Simulation summary

When the (11-20) surface of Zn3SSeTe in P3m1 (8.2 Å film) is calculated with GGA-PBEsol, the electron affinity is 3.8 eV.
We ran r2SCAN+D4 on a nanosheet of BiSbTe3 in R3m, No. 160 (2 layers) (remark: doubtful) and found that its electron affinity is 4.3 eV.
We ran LDA on a nanosheet of Hf2ZrS6 in C2/m, No. 12 (1 layer) and found that its electron affinity is 5.5 eV.
When the (100) ordered Hf0.5Zr0.5O2 surface in Pmmn, No. 59 (7.2 Å film) is calculated with LDA, the electron affinity is 2.8 eV.
When a neutral S-site vacancy in a sheet of Ga6Te3SeS2 (36-atom cell) is calculated with PW91 (remark: doubtful), the electron affinity is 4.7 eV.
We ran PBE0@PBE on the (11-20) surface of CaCN2 in R-3m (7.4 Å film) and found that its electron affinity is 1.0 eV.
We ran LDA on the (11-20) Al2NP surface in P3m1, No. 156 (5.2 Å film) and found that its electron affinity is 4.1 eV.
When a nanosheet of ordered Hf0.5Zr0.5S2 in P2/m, No. 10 (3 layers) is calculated with PBE0+D3(BJ), the electron affinity is 4.9 eV.
When a nanosheet of WTeSe in C2/m, No. 12 (2 layers) is calculated with rev-vdW-DF2, the electron affinity is 3.7 eV.
We ran rev-vdW-DF2 on a sheet of Ge2PBr in Pmn21 (1 layer) and found that its electron affinity is 4.5 eV.
We ran HSE06@PBE on the (110) surface of zinc-blende AlP in F-43m (13.6 Å film) and found that its electron affinity is 4.4 eV.
When the (100) ordered Ge0.5Si0.5O2 surface in Pmn2_1, No. 31 (8.3 Å film) is calculated with HSE06@PBE, the electron affinity is 5.4 eV.
We ran r2SCAN+rVV10 on a nanosheet of Hf2ZrSe4Te2 in C2/m, No. 12 (1 layer) and found that its electron affinity is 5.0 eV.
When the (11-20) In4AlN2Sb3 surface in R3m, No. 160 (8.3 Å film) is calculated with GGA-PBEsol, the electron affinity is 4.3 eV.
When the (010) GeSc2SeTe3 surface in Imm2, No. 44 (8.7 Å film) is calculated with GGA-PBE, the electron affinity is 4.2 eV.
When the (100) stannite Cu2CdGeSe4 surface in I-42m, No. 121 (14.3 Å film) is calculated with r²SCAN, the electron affinity is 5.0 eV.